Relaxed structures from a DFT study of these cases:
- a Ga vacancy with added 3 H near the interface of Al2O3 on GaN(0001)
- a Ga vacancy near the interface of Al2O3 on GaN(0001)

They can include metastable forms and reference structures, such as a clean host or a free molecule. Learned potentials proposed many of the starting structures, and made any amorphous part.

A periodic cell (Al52Ga74H7N75O79, charge +2), relaxed in r2SCAN:
287
Lattice="11.4785 0 0 -0.4415 11.47 0 -0.3313 -0.3754 23.6772" pbc="T T T"
N 7.854 5.5 0.043
N 0.788 10.089 0.035
N 8.73 2.463 0.107
N 2.521 4.008 0.064
N 10.944 4.79 0.108
N 6.531 0.175 0.226
N 0.328 1.691 0.18
N 4.745 6.265 0.166
N 1.679 7.064 0.244
N 6.957 8.555 0.152
N 3.9 9.366 0.182
N 10.037 7.837 0.295
N 9.146 10.895 0.283
Ga 5.149 1.487 0.659
Ga 2.152 2.199 0.677
Ga 10.467 3.016 0.748
Ga 7.343 3.742 0.663
Ga 4.301 4.471 0.736
Ga 2.539 10.629 0.726
Ga 8.289 0.739 0.836
Ga 1.216 5.243 0.776
Ga 9.57 6.006 0.788
Ga 6.547 6.753 0.765
Ga 3.476 7.575 0.8
Ga 0.337 8.359 0.82
Ga 5.66 9.832 0.814
Ga 10.96 11.34 0.782
Ga 8.675 9.089 0.873
N 5.181 1.442 2.658
N 2.111 2.204 2.654
N 10.496 2.977 2.707
N 7.391 3.731 2.672
N 4.304 4.49 2.705
N 1.225 5.259 2.727
N 9.609 6.014 2.745
N 6.528 6.789 2.731
N 3.437 7.561 2.743
N 2.538 10.621 2.698
N 10.951 11.378 2.734
N 8.279 0.697 2.769
N 0.352 8.329 2.763
N 8.717 9.093 2.801
N 5.645 9.856 2.757
Ga 3.427 0.935 3.327
Ga 0.354 1.707 3.334
Ga 5.638 3.213 3.323
Ga 2.547 3.972 3.346
Ga 4.763 6.27 3.348
Ga 6.503 0.186 3.361
Ga 8.726 2.486 3.359
Ga 10.942 4.75 3.373
Ga 7.841 5.498 3.352
Ga 1.677 7.034 3.371
Ga 10.053 7.801 3.369
Ga 6.953 8.569 3.399
Ga 3.865 9.354 3.36
Ga 0.797 10.111 3.385
Ga 9.172 10.886 3.377
N 6.512 0.178 5.314
N 3.417 0.935 5.282
N 0.347 1.709 5.292
N 8.739 2.469 5.319
N 5.641 3.221 5.286
N 2.539 3.981 5.309
N 10.941 4.753 5.331
N 7.847 5.515 5.306
N 4.759 6.289 5.304
N 1.667 7.029 5.321
N 10.052 7.805 5.322
N 6.964 8.588 5.345
N 3.862 9.347 5.31
N 0.775 10.104 5.339
N 9.174 10.882 5.327
Ga 11.379 -0.064 5.926
Ga 5.171 1.446 5.947
Ga 7.4 3.737 5.947
Ga 4.311 4.499 5.921
Ga 6.527 6.795 5.947
Ga 3.428 7.564 5.949
Ga 0.342 8.306 5.925
Ga 8.278 0.685 5.957
Ga 2.104 2.2 5.966
Ga 10.504 2.971 5.972
Ga 1.225 5.253 5.982
Ga 9.606 6.025 5.962
Ga 8.743 9.096 5.966
Ga 5.62 9.869 5.962
Ga 2.539 10.633 5.991
N 11.34 0.003 7.88
N 8.297 0.663 7.909
N 5.181 1.452 7.889
N 2.104 2.193 7.929
N 10.516 2.965 7.933
N 7.421 3.737 7.893
N 4.321 4.508 7.863
N 9.614 6.027 7.912
N 6.552 6.809 7.888
N 3.433 7.56 7.897
N 0.343 8.199 7.884
N 8.775 9.091 7.917
N 5.629 9.869 7.905
N 2.598 10.638 7.886
N 1.224 5.237 7.952
H 0.678 9.125 8.144
H 0.195 10.874 8.164
Ga 8.74 2.448 8.544
Ga 5.642 3.229 8.503
Ga 2.589 3.963 8.549
Ga 4.782 6.293 8.493
Ga 6.983 8.606 8.522
Ga 6.509 0.194 8.553
Ga 3.415 0.892 8.587
Ga 0.358 1.72 8.645
Ga 10.908 4.751 8.587
Ga 7.853 5.52 8.562
Ga 1.713 7.005 8.589
Ga 10.052 7.781 8.607
Ga 3.83 9.357 8.552
Ga 9.185 10.871 8.591
H 0.925 9.952 9.75
N 5.644 3.251 10.421
N 4.795 6.315 10.41
N 7.009 8.661 10.445
N 6.501 0.241 10.493
N 3.408 0.916 10.543
N 8.751 2.443 10.475
N 2.614 3.965 10.505
N 7.826 5.528 10.517
N 10.085 7.746 10.547
N 3.866 9.365 10.487
N 9.242 10.88 10.524
N 0.357 1.633 10.627
N 10.884 4.739 10.554
N 1.708 7.016 10.561
N 0.83 9.992 10.763
Ga 1.235 5.2 11.02
Ga 7.399 3.715 11.056
Ga 4.389 4.551 11.078
Ga 6.522 6.863 11.085
Ga 3.502 7.58 11.102
Ga 8.786 9.108 11.114
Ga 5.648 9.916 11.066
Ga 8.285 0.667 11.183
Ga 5.159 1.521 11.167
Ga 2.14 2.207 11.226
Ga 10.478 2.928 11.159
Ga -0.075 -0.177 11.348
Ga 9.54 6.01 11.295
Ga 0.342 8.18 11.32
Ga 2.599 10.62 11.269
H 8.336 0.579 12.713
O 1.105 5.032 12.844
O 6.611 7.391 12.836
O 4.809 1.938 12.93
O 7.328 3.361 12.868
O 4.795 4.779 12.907
O 3.904 7.503 12.892
O 9.1 8.967 12.93
O 5.353 9.995 12.875
O 1.837 2.454 13.052
O 10.396 3.003 13.081
O 9.052 6.131 13.138
O -0.241 10.734 13.125
O 2.582 10.839 13.128
O 0.239 7.844 13.191
Al 5.61 3.305 13.747
Al 8.165 7.678 13.685
Al 0.504 3.598 13.806
Al 5.32 8.38 13.819
Al 8.726 2.905 13.9
Al 4.051 6.059 13.923
Al 0.855 6.371 13.97
Al 4.197 10.89 13.952
Al 10.581 9.217 14.11
Al 1.147 11.154 14.352
Al 2.834 2.411 14.547
O 8.654 1.326 14.745
O -0.28 5.222 14.834
O 2.454 6.188 14.759
Al 9.352 5.734 14.928
O 6.979 8.627 14.857
O 5.534 0.488 15.014
O 4.123 3.605 14.987
O 4.281 9.421 14.979
O 5.103 6.856 15.063
O 9.65 7.63 15.105
O 0.422 0.789 15.214
O 3.036 0.757 15.238
O 6.661 2.984 15.219
O 8.98 4.02 15.191
O 0.711 9.62 15.24
O 9.444 10.257 15.235
Al 10.146 0.517 15.391
O 1.359 3.156 15.363
Al 7.027 1.181 15.597
O 7.545 5.953 15.655
Al 7.959 9.652 15.956
Al 6.512 7.324 16.138
Al 7.459 4.232 16.287
Al 4.497 0.855 16.505
Al 2.446 6.514 16.501
Al -0.13 5.101 16.642
O 7.249 11.106 16.567
Al 0.623 2.005 16.656
Al 4.334 3.975 16.721
Al 4.089 9.175 16.67
O 10.314 1.498 16.842
O 0.75 6.576 16.831
O 2.615 8.231 16.848
Al 0.974 9.058 16.892
O 9.748 5.833 16.969
Al 9.615 7.616 17.03
O 7.968 8.28 17.092
O 6.144 1.46 17.209
O 3.803 2.382 17.274
O 5.912 4.541 17.354
O 3.21 5.219 17.417
O 5.335 8.061 17.356
O 10.758 8.909 17.439
O 0.046 3.604 17.525
O 3.981 10.768 17.466
O 8.491 3.838 17.778
Al 9.515 2.463 18.046
Al 7.126 0.376 18.086
O 1.511 1.42 18.142
O 1.549 9.85 18.472
Al 9.054 5.372 18.704
O 8.474 1.188 18.776
Al 3.273 2.321 18.957
O 9.688 7.224 19.011
Al 5.068 7.683 19.067
Al 10.267 9.322 19.114
Al 1.528 -0.021 19.203
Al 5.881 4.644 19.18
O 5.899 10.799 19.259
O -0.636 11.037 19.3
Al 0.304 3.475 19.387
O 2.134 3.685 19.384
Al 2.916 5.332 19.373
O 4.639 6.016 19.425
O 1.651 6.649 19.441
O 3.742 8.817 19.439
O 8.679 10.131 19.376
Al 4.087 10.658 19.364
O 10.544 2.213 19.499
O 10.687 4.962 19.487
O 3.389 0.607 19.606
Al 9.856 0.51 19.685
O 4.803 3.275 19.661
O 7.518 5.217 19.705
Al 1.935 8.451 19.65
Al -0.21 6.678 19.83
O 6.495 8.098 19.944
Al 7.106 9.693 19.869
O 0.101 8.517 20.088
O 1.573 -0.281 21.138
O 0.521 3.612 21.317
O 3.027 5.157 21.306
O 3.976 10.628 21.331
O 9.321 0.639 21.42
O 6.714 2.074 21.352
Al 5.226 2.942 21.524
O 5.795 4.768 21.541
O 2.03 8.645 21.475
O 3.405 2.29 21.556
O 8.942 3.861 21.58
Al 7.588 5.135 21.63
O 10.784 6.332 21.573
O 7.229 9.764 21.644
Al 3.16 0.462 21.659
O 8.013 6.92 21.734
Al 2.227 3.647 21.836
O 4.826 7.644 21.75
O 10.018 9.268 21.755
Al 0.466 9.591 21.754
Al 8.335 2.136 21.887
Al 10.594 4.525 21.885
Al 6.624 8.071 21.879
Al 4.471 5.899 21.971
Al 3.659 9.005 21.994
Al 9.619 7.533 22.14
Al 8.754 10.483 22.134
H -0.027 1.294 22.836
H 6.231 -0.228 22.881
H 1.344 6.719 22.9
N 3.086 0.512 23.646
N 5.255 2.866 23.653

A periodic cell (Al52Ga74H7N75O79, charge +2), relaxed in r2SCAN:
287
Lattice="11.4785 0 0 -0.4415 11.47 0 -0.3313 -0.3754 23.6772" pbc="T T T"
N 7.86 5.503 0.042
N 0.793 10.093 0.039
N 8.737 2.465 0.107
N 2.524 4.01 0.073
N 10.95 4.793 0.116
N 6.537 0.178 0.225
N 0.333 1.693 0.186
N 4.749 6.268 0.165
N 1.683 7.068 0.249
N 6.963 8.558 0.151
N 3.904 9.37 0.186
N 10.044 7.839 0.295
N 9.152 10.896 0.284
Ga 5.156 1.49 0.659
Ga 2.156 2.201 0.685
Ga 7.35 3.745 0.663
Ga 4.307 4.475 0.74
Ga 2.543 10.632 0.733
Ga 8.296 0.741 0.837
Ga 10.472 3.018 0.753
Ga 1.221 5.248 0.786
Ga 9.575 6.011 0.793
Ga 6.553 6.756 0.764
Ga 3.481 7.578 0.805
Ga 0.341 8.364 0.826
Ga 5.668 9.834 0.813
Ga 10.964 11.343 0.788
Ga 8.682 9.091 0.876
N 5.185 1.447 2.657
N 2.112 2.208 2.663
N 10.501 2.981 2.712
N 7.395 3.735 2.671
N 4.306 4.494 2.708
N 1.228 5.268 2.736
N 9.613 6.021 2.75
N 6.53 6.791 2.729
N 3.438 7.564 2.749
N 2.541 10.625 2.709
N 10.954 11.38 2.74
N 8.284 0.699 2.769
N 0.356 8.335 2.77
N 8.724 9.095 2.804
N 5.651 9.86 2.756
Ga 3.434 0.944 3.325
Ga 0.354 1.708 3.342
Ga 5.642 3.218 3.322
Ga 2.549 3.978 3.35
Ga 4.765 6.274 3.35
Ga 6.507 0.189 3.357
Ga 8.728 2.49 3.359
Ga 10.944 4.754 3.377
Ga 7.843 5.501 3.352
Ga 1.676 7.044 3.384
Ga 10.058 7.806 3.38
Ga 6.959 8.571 3.397
Ga 3.876 9.356 3.357
Ga 0.796 10.116 3.391
Ga 9.174 10.889 3.381
N 6.514 0.185 5.31
N 3.425 0.945 5.288
N 0.347 1.705 5.304
N 8.74 2.474 5.319
N 5.643 3.228 5.286
N 2.539 3.985 5.312
N 10.943 4.756 5.334
N 7.849 5.52 5.306
N 4.759 6.292 5.307
N 1.665 7.043 5.339
N 10.065 7.811 5.335
N 6.97 8.589 5.342
N 3.873 9.354 5.312
N 9.177 10.885 5.333
N 0.785 10.112 5.359
Ga 11.378 -0.067 5.94
Ga 5.185 1.456 5.94
Ga 7.404 3.743 5.945
Ga 4.312 4.503 5.92
Ga 6.529 6.798 5.946
Ga 3.432 7.569 5.947
Ga 2.557 10.637 5.926
Ga 8.28 0.689 5.952
Ga 2.103 2.205 5.966
Ga 10.504 2.974 5.972
Ga 1.224 5.26 5.984
Ga 9.608 6.028 5.962
Ga 0.344 8.323 5.96
Ga 8.746 9.095 5.968
Ga 5.639 9.873 5.952
N 11.303 0.008 7.899
N 8.276 0.677 7.905
N 5.178 1.46 7.887
N 2.098 2.196 7.93
N 10.51 2.968 7.933
N 7.414 3.739 7.892
N 4.313 4.51 7.864
N 9.6 6.015 7.911
N 6.544 6.812 7.889
N 3.428 7.57 7.899
N 0.325 8.194 7.924
N 8.774 9.089 7.921
N 5.649 9.879 7.9
N 2.667 10.666 7.879
N 1.219 5.245 7.955
H 1.781 10.384 8.288
H 0.039 10.814 8.297
H 0.541 9.082 8.372
Ga 8.733 2.455 8.542
Ga 5.642 3.238 8.502
Ga 2.577 3.974 8.547
Ga 4.777 6.292 8.49
Ga 6.986 8.609 8.517
Ga 6.505 0.207 8.556
Ga 3.446 0.973 8.607
Ga 0.348 1.728 8.642
Ga 10.901 4.753 8.586
Ga 7.84 5.519 8.56
Ga 1.709 7.008 8.602
Ga 10.026 7.76 8.616
Ga 3.911 9.333 8.556
Ga 9.137 10.88 8.587
N 5.631 3.251 10.422
N 4.783 6.319 10.409
N 6.995 8.662 10.444
N 6.482 0.248 10.5
N 3.395 0.917 10.546
N 8.738 2.446 10.475
N 2.603 3.969 10.504
N 7.815 5.527 10.517
N 3.854 9.369 10.483
N 9.208 10.883 10.521
N 0.345 1.646 10.619
N 10.874 4.742 10.555
N 1.702 7.017 10.568
N 10.069 7.74 10.553
N 0.803 9.988 10.804
Ga 1.222 5.203 11.023
Ga 7.388 3.718 11.056
Ga 4.378 4.555 11.078
Ga 6.513 6.865 11.079
Ga 3.49 7.582 11.108
Ga 8.777 9.106 11.114
Ga 5.641 9.92 11.068
Ga 8.268 0.674 11.187
Ga 5.144 1.525 11.181
Ga 2.127 2.211 11.226
Ga 10.464 2.933 11.157
Ga -0.088 -0.174 11.272
Ga 9.53 6.011 11.298
Ga 0.336 8.206 11.309
Ga 2.546 10.605 11.251
H 8.319 0.584 12.716
O 1.101 5.022 12.846
O 6.605 7.38 12.833
O 4.785 1.959 12.938
O 7.317 3.364 12.87
O 4.786 4.785 12.905
O 3.895 7.501 12.896
O 9.096 8.957 12.93
O 5.363 9.98 12.877
O 1.831 2.451 13.051
O 10.386 3.001 13.078
O 9.044 6.122 13.143
O -0.224 10.726 13.079
O 2.599 10.85 13.127
O 0.226 7.83 13.198
Al 5.605 3.319 13.75
Al 8.157 7.667 13.679
Al 0.496 3.587 13.806
Al 5.32 8.363 13.82
Al 8.718 2.905 13.896
Al 4.038 6.055 13.93
Al 4.208 10.867 13.947
Al 0.846 6.36 13.97
Al 10.581 9.175 14.111
Al 1.169 11.16 14.34
Al 2.841 2.416 14.538
O 8.642 1.326 14.741
O -0.287 5.211 14.835
O 2.442 6.187 14.767
Al 9.347 5.728 14.933
O 6.98 8.615 14.854
O 5.519 0.487 15.007
O 4.117 3.621 14.99
O 4.285 9.409 14.981
O 0.396 0.792 15.142
O 5.101 6.848 15.062
O 9.66 7.626 15.107
O 6.651 2.983 15.223
O 8.977 4.01 15.194
O 0.712 9.636 15.232
O 9.446 10.249 15.21
O 3.014 0.767 15.25
Al 10.13 0.509 15.373
O 1.357 3.148 15.364
Al 7.016 1.177 15.592
O 7.542 5.945 15.652
Al 7.964 9.642 15.947
Al 6.512 7.316 16.139
Al 7.46 4.224 16.294
Al 4.49 0.85 16.506
Al 2.431 6.506 16.512
Al 0.625 1.985 16.639
Al -0.145 5.076 16.643
O 7.253 11.098 16.553
Al 4.34 3.979 16.725
Al 4.083 9.164 16.673
O 10.327 1.46 16.835
O 2.597 8.229 16.842
O 0.743 6.533 16.863
Al 0.979 9.093 16.892
O 9.738 5.825 16.963
Al 9.624 7.61 17.037
O 7.974 8.274 17.087
O 6.143 1.446 17.205
O 3.812 2.384 17.276
O 5.919 4.54 17.362
O 3.22 5.221 17.422
O 5.333 8.053 17.355
O 10.765 8.912 17.434
O 0.008 3.57 17.519
O 3.976 10.762 17.461
O 8.498 3.825 17.779
Al 9.548 2.461 18.032
Al 7.14 0.371 18.078
O 1.512 1.397 18.112
O 1.554 9.857 18.475
Al 9.058 5.362 18.701
O 8.489 1.188 18.759
Al 3.294 2.326 18.963
O 9.697 7.223 19.002
Al 5.071 7.681 19.07
Al 10.271 9.319 19.114
Al 1.53 -0.017 19.202
Al 5.888 4.645 19.189
O 5.903 10.799 19.252
O -0.632 11.032 19.306
Al 0.306 3.472 19.39
O 2.133 3.679 19.367
Al 2.92 5.328 19.375
O 4.643 6.016 19.432
O 1.662 6.649 19.449
O 3.745 8.818 19.432
O 8.681 10.128 19.368
Al 4.089 10.66 19.361
O 10.556 2.203 19.502
O 10.699 4.962 19.471
O 3.392 0.611 19.603
Al 9.859 0.507 19.682
O 4.807 3.276 19.666
O 7.527 5.216 19.705
Al 1.939 8.452 19.652
Al -0.201 6.675 19.823
O 6.498 8.098 19.943
Al 7.109 9.694 19.868
O 0.107 8.514 20.084
O 1.577 -0.276 21.139
O 0.528 3.617 21.317
O 3.034 5.148 21.306
O 3.978 10.629 21.329
O 9.321 0.638 21.417
O 6.721 2.079 21.351
Al 5.233 2.944 21.535
O 5.802 4.771 21.539
O 2.034 8.65 21.476
O 3.407 2.292 21.558
O 8.952 3.862 21.581
Al 7.597 5.137 21.635
O 10.786 6.329 21.567
O 7.234 9.765 21.642
Al 3.163 0.463 21.663
O 8.019 6.923 21.732
O 4.829 7.647 21.75
Al 2.231 3.646 21.849
O 10.024 9.27 21.752
Al 0.47 9.596 21.756
Al 8.342 2.138 21.888
Al 10.601 4.526 21.897
Al 6.629 8.073 21.88
Al 4.475 5.901 21.97
Al 3.662 9.008 22
Al 9.626 7.533 22.14
Al 8.759 10.484 22.136
H -0.021 1.295 22.841
H 6.239 -0.225 22.88
H 1.347 6.721 22.905
N 3.09 0.515 23.651
N 5.259 2.87 23.652

A periodic cell (Al52Ga74H7N75O79, charge +2), relaxed in r2SCAN:
287
Lattice="11.4785 0 0 -0.4415 11.47 0 -0.3313 -0.3754 23.6772" pbc="T T T"
N 7.857 5.508 0.041
N 0.791 10.097 0.034
N 8.734 2.472 0.106
N 2.522 4.016 0.068
N 10.947 4.799 0.112
N 6.961 8.561 0.147
N 6.535 0.183 0.22
N 0.33 1.699 0.182
N 4.747 6.271 0.165
N 1.681 7.072 0.243
N 3.903 9.373 0.181
N 10.04 7.843 0.29
N 9.149 10.901 0.28
Ga 5.154 1.495 0.654
Ga 2.154 2.207 0.679
Ga 7.347 3.751 0.661
Ga 4.303 4.479 0.737
Ga 2.541 10.635 0.726
Ga 8.294 0.746 0.833
Ga 10.469 3.025 0.75
Ga 1.217 5.254 0.782
Ga 9.572 6.017 0.791
Ga 6.55 6.761 0.761
Ga 3.477 7.582 0.8
Ga 0.338 8.367 0.818
Ga 5.667 9.839 0.806
Ga 10.962 11.347 0.781
Ga 8.679 9.095 0.87
N 5.186 1.452 2.653
N 2.11 2.215 2.658
N 10.5 2.987 2.71
N 7.396 3.74 2.671
N 4.305 4.497 2.707
N 1.227 5.274 2.734
N 9.615 6.026 2.749
N 6.53 6.795 2.727
N 3.437 7.567 2.743
N 5.654 9.864 2.748
N 2.542 10.63 2.701
N 10.953 11.385 2.733
N 8.284 0.706 2.765
N 0.357 8.339 2.759
N 8.724 9.098 2.796
Ga 3.434 0.949 3.316
Ga 0.354 1.713 3.336
Ga 5.642 3.222 3.32
Ga 2.547 3.985 3.35
Ga 4.765 6.278 3.347
Ga 3.879 9.358 3.346
Ga 6.507 0.193 3.352
Ga 8.728 2.494 3.358
Ga 10.944 4.76 3.38
Ga 7.845 5.507 3.353
Ga 1.674 7.053 3.386
Ga 10.063 7.814 3.382
Ga 6.961 8.574 3.393
Ga 0.797 10.117 3.385
Ga 9.172 10.892 3.373
N 6.515 0.19 5.305
N 3.426 0.957 5.278
N 0.346 1.712 5.296
N 8.743 2.478 5.318
N 5.645 3.233 5.285
N 2.537 3.993 5.314
N 10.946 4.761 5.338
N 7.855 5.525 5.306
N 4.76 6.295 5.303
N 1.669 7.054 5.335
N 10.07 7.82 5.329
N 6.971 8.591 5.337
N 3.88 9.356 5.298
N 0.787 10.121 5.339
N 9.172 10.887 5.321
Ga 11.374 -0.065 5.925
Ga 5.184 1.459 5.937
Ga 7.407 3.75 5.947
Ga 4.313 4.508 5.921
Ga 6.531 6.802 5.946
Ga 3.433 7.575 5.948
Ga 5.641 9.875 5.947
Ga 2.562 10.64 5.902
Ga 8.281 0.693 5.95
Ga 2.099 2.211 5.964
Ga 10.507 2.979 5.976
Ga 1.224 5.279 5.995
Ga 9.614 6.044 5.97
Ga 0.344 8.34 6.024
Ga 8.748 9.097 5.966
N 2.656 10.651 7.85
N 11.311 -0.019 7.879
N 8.281 0.677 7.902
N 5.17 1.45 7.884
N 2.094 2.199 7.928
N 10.524 2.955 7.937
N 7.418 3.739 7.893
N 4.316 4.506 7.863
N 9.606 6.02 7.918
N 6.546 6.809 7.888
N 3.438 7.568 7.896
N 0.349 8.267 7.928
N 8.776 9.087 7.917
N 5.657 9.877 7.894
N 1.227 5.266 7.962
H 1.755 10.266 8.128
H -0.001 10.685 8.17
Ga 8.741 2.454 8.543
Ga 5.643 3.23 8.502
Ga 4.777 6.291 8.492
Ga 6.996 8.603 8.517
Ga 3.915 9.332 8.542
Ga 6.51 0.202 8.552
Ga 3.43 0.951 8.596
Ga 0.356 1.689 8.649
Ga 2.581 3.98 8.552
Ga 10.912 4.756 8.587
Ga 7.849 5.526 8.564
Ga 1.678 7.09 8.596
Ga 10.11 7.799 8.595
Ga 9.148 10.875 8.584
H 0.794 9.809 9.74
N 5.635 3.245 10.419
N 4.788 6.312 10.409
N 6.998 8.659 10.443
N 6.492 0.242 10.492
N 3.398 0.909 10.535
N 8.745 2.44 10.475
N 2.608 3.959 10.505
N 7.815 5.523 10.519
N 3.862 9.366 10.471
N 9.225 10.874 10.519
N 0.35 1.62 10.628
N 10.881 4.734 10.554
N 1.705 7.016 10.575
N 10.075 7.737 10.551
N 0.805 9.967 10.749
Ga 1.231 5.202 11.019
Ga 7.393 3.712 11.054
Ga 4.383 4.55 11.078
Ga 6.516 6.863 11.085
Ga 3.495 7.578 11.1
Ga 8.779 9.098 11.108
Ga 5.644 9.916 11.069
Ga 8.277 0.665 11.183
Ga 5.152 1.516 11.17
Ga 2.127 2.202 11.225
Ga 10.474 2.924 11.157
Ga 2.575 10.602 11.243
Ga 9.531 6.006 11.292
Ga 0.325 8.162 11.338
Ga -0.531 11.276 11.342
H 8.325 0.573 12.713
O 1.102 5.027 12.844
O 6.602 7.396 12.836
O 4.793 1.936 12.929
O 7.319 3.353 12.866
O 4.79 4.779 12.907
O 3.9 7.509 12.889
O 9.093 8.965 12.927
O 5.338 10.003 12.873
O 1.83 2.447 13.049
O 10.391 3 13.08
O 9.042 6.128 13.138
O -0.252 10.731 13.122
O 2.566 10.835 13.102
O 0.23 7.836 13.207
Al 5.605 3.302 13.747
Al 8.157 7.677 13.683
Al 0.5 3.593 13.806
Al 5.311 8.39 13.818
Al 8.721 2.904 13.898
Al 4.049 6.065 13.919
Al 4.175 10.902 13.949
Al 0.852 6.363 13.975
Al 10.573 9.211 14.111
Al 1.138 11.149 14.339
Al 2.835 2.403 14.538
O 8.654 1.325 14.742
O -0.285 5.215 14.834
O 2.454 6.186 14.759
Al 9.346 5.735 14.926
O 6.972 8.632 14.856
O 5.536 0.487 15.009
O 4.121 3.597 14.984
O 4.266 9.429 14.975
O 5.096 6.863 15.061
O 9.643 7.63 15.104
O 3.046 0.743 15.216
O 0.423 0.786 15.211
O 6.66 2.983 15.217
O 8.975 4.02 15.189
O 0.708 9.62 15.237
O 9.441 10.256 15.234
Al 10.146 0.515 15.387
O 1.362 3.149 15.36
Al 7.027 1.18 15.595
O 7.539 5.954 15.655
Al 7.955 9.653 15.955
Al 6.508 7.327 16.136
Al 7.455 4.232 16.286
Al 4.501 0.853 16.502
Al 2.444 6.513 16.501
Al -0.137 5.1 16.642
O 7.248 11.107 16.567
Al 0.622 2.004 16.653
Al 4.331 3.972 16.718
Al 4.083 9.177 16.666
O 10.314 1.497 16.839
O 0.747 6.571 16.828
O 2.61 8.23 16.848
Al 0.973 9.064 16.89
O 9.743 5.834 16.967
Al 9.612 7.618 17.03
O 7.964 8.281 17.09
O 6.143 1.461 17.207
O 3.8 2.377 17.268
O 5.909 4.539 17.352
O 3.21 5.217 17.415
O 5.331 8.066 17.353
O 10.757 8.91 17.437
O 0.042 3.601 17.521
O 3.979 10.77 17.464
O 8.489 3.839 17.776
Al 9.517 2.466 18.042
Al 7.127 0.38 18.085
O 1.512 1.419 18.138
O 1.548 9.854 18.47
Al 9.052 5.373 18.702
O 8.475 1.192 18.773
Al 3.27 2.322 18.952
O 9.686 7.226 19.009
Al 5.066 7.687 19.065
Al 10.267 9.325 19.112
Al 1.528 -0.019 19.202
Al 5.879 4.646 19.177
O 5.898 10.803 19.258
O -0.636 11.04 19.3
Al 0.302 3.479 19.387
O 2.131 3.686 19.38
Al 2.916 5.333 19.371
O 4.638 6.02 19.421
O 1.652 6.651 19.439
O 3.741 8.821 19.438
O 8.679 10.135 19.371
Al 4.086 10.662 19.363
O 10.545 2.215 19.497
O 10.688 4.966 19.479
O 3.388 0.611 19.605
Al 1.934 8.454 19.648
Al 9.856 0.514 19.683
O 4.799 3.278 19.658
O 7.517 5.219 19.702
Al -0.21 6.681 19.826
O 6.494 8.102 19.941
Al 7.106 9.697 19.866
O 0.101 8.519 20.084
O 1.573 -0.276 21.137
O 0.521 3.618 21.317
O 3.028 5.16 21.304
O 3.975 10.632 21.331
O 9.32 0.644 21.418
O 6.715 2.082 21.35
Al 5.226 2.947 21.523
O 5.794 4.773 21.539
O 2.029 8.649 21.473
O 3.404 2.295 21.558
O 8.944 3.867 21.579
Al 7.588 5.14 21.629
O 10.784 6.335 21.569
O 7.23 9.767 21.64
Al 3.16 0.466 21.658
O 8.014 6.925 21.729
O 4.826 7.648 21.748
Al 2.227 3.652 21.838
O 10.019 9.273 21.751
Al 0.467 9.596 21.753
Al 8.336 2.142 21.885
Al 10.595 4.531 21.89
Al 6.625 8.075 21.875
Al 4.471 5.904 21.97
Al 3.658 9.009 21.993
Al 9.62 7.537 22.136
Al 8.756 10.488 22.132
H -0.025 1.303 22.837
H 6.236 -0.22 22.875
H 1.345 6.724 22.899
N 3.087 0.52 23.648
N 5.256 2.874 23.652
